First-principles data

Task: estimate the HISS result for an N vacancy near the interface of Si3N4 on the polar faces of Al0.25Ga0.75N (4.0 Å into the amorphous Si3N4 from interface 2, the N face, (000-1), of Al0.25Ga0.75N against Si3N4, at a site bonded to 3 Si) (remark: one site in one model; a metastable level in HSE06; the defect moves or rebonds away from this site; the same calculation in HSE06 missed its lab check).
Answer: Et − Ev (0/-1), Al0.25Ga0.75N 3.21 eV

Task: estimate the r2SCAN result for oxygen vacancy near the Al2O3/Al0.25Ga0.75N(0001) interface (3.2 Å into the amorphous Al2O3 from interface 2, the N face, (000-1), of Al0.25Ga0.75N against Al2O3, at a site bonded to 3 Al) (remark: one site in one model; the same calculation in HSE06 missed its lab check).
Answer: Et − Ev (+1/0), Al0.25Ga0.75N 2.89 eV